Simulation summary

In-Zn-O in the amorphous phase (In:Zn at. ratio 1:2), O atom (bonded to 2 In and 2 Zn; 3.76 Å from the defect) at interstitial H (charge +1; as a hydroxyl; nearest metals Zn at 2.4 Å, Zn at 2.4 Å, Zn at 2.5 Å, Zn at 2.6 Å and In at 2.6 Å)
functional: r2SCAN meta-GGA
remark: not checked against measurements; a learned potential made the glass; without the cell's charged background, about 0.2 eV higher per unit of positive charge; with the core hole its sign may differ
initial-state O 1s binding-energy shift (relative to its element's mean in the defect-free film): 0.32 eV
initial-state O 1s binding-energy shift (relative to the same atom without the defect): 0.12 eV

Ga2O3 (amorphous), O atom (bonded to 3 Ga; 2.85 Å from the defect) at interstitial H (charge -1; as a hydroxyl; nearest metals Ga at 2.4 Å, Ga at 2.6 Å, Ga at 2.6 Å, Ga at 2.7 Å and Ga at 2.8 Å)
functional: r2SCAN meta-GGA
remark: not checked against measurements; a learned potential made the glass; metals trap two of the electrons; includes a lasting rearrangement of the glass; without the cell's charged background, about 0.2 eV higher per unit of positive charge; with the core hole its sign may differ
initial-state O 1s binding-energy shift (relative to its element's mean in the defect-free film): -0.93 eV
initial-state O 1s binding-energy shift (relative to the same atom without the defect): 0.02 eV

amorphous mixed oxide of indium, gallium and zinc in the atomic proportions 3:1:1, O atom (bonded to 3 In and 1 Zn; 2.99 Å from the defect) at an O vacancy (charge +2; the missing O was bonded to 1 In and 2 Ga; nearest metals Ga at 2.1 Å, Ga at 2.2 Å, In at 2.8 Å, In at 3.4 Å and In at 3.5 Å)
functional: r2SCAN meta-GGA
remark: not checked against measurements; a learned potential made the glass; without the cell's charged background, about 0.2 eV higher per unit of positive charge; with the core hole its sign may differ
initial-state O 1s binding-energy shift (relative to its element's mean in the defect-free film): 0.12 eV
initial-state O 1s binding-energy shift (relative to the same atom without the defect): 0.25 eV

In-Ga-O in the amorphous phase (In:Ga at. ratio 1:5), O atom (bonded to 1 In and 2 Ga; 3.09 Å from the defect) at an O vacancy holding one H (charge -1; as H on metal; the missing O was bonded to 1 In and 2 Ga; nearest metals In at 1.8 Å, Ga at 2.0 Å, Ga at 2.2 Å, Ga at 3.3 Å and Ga at 3.5 Å)
functional: r2SCAN meta-GGA
remark: not checked against measurements; a learned potential made the glass; metals trap two of the electrons, and in HSE06 such forms are almost never as stable as charge +1; without the cell's charged background, about 0.2 eV higher per unit of positive charge; with the core hole its sign may differ
initial-state O 1s binding-energy shift (relative to its element's mean in the defect-free film): 0.65 eV
initial-state O 1s binding-energy shift (relative to the same atom without the defect): 0.21 eV